Simulation summary

compound; symmetry; theory; frequency of the most intense IR-active phonon [cm-1]; infrared intensity I_IR of the strongest IR-active phonon [km/mol]; sum of infrared (IR) band intensities [km/mol]; highest LO frequency of the IR-active modes [cm-1]
KGaH4; Pnma, No. 62; DFT (r2SCAN); 1770; 817; 4551; 1904
Mg2Al4Si5O18; Cccm, No. 66; DFT (r2SCAN); 904; 3435; 20639; 1240
Sr3CaSe4; Cmmm, No. 65; r2SCAN+rVV10 and r2SCAN; 153; 482; 1768; 230
CdAsP; I212121, No. 24; DFT (r2SCAN); 278; 84.1; 418; 365
MgMn2SnO6; R3; r2SCAN+U and HSE06; 484; 3470; 7679; 651
Sr2GeSe4; Ama2, No. 40; r2SCAN+rVV10 and r2SCAN; 184; 202; 1274; 293
CdGa4As4Se; R3m, No. 160; DFT (r2SCAN); 261; 847; 1934; 280
BaCN2; R-3m, No. 166; DFT (r2SCAN); 2002; 3940; 4706; 2149